Computed values

PrIrH6 (space group R-3m), (01-12) surface by r2SCAN -> surface energy 0.44 J/m²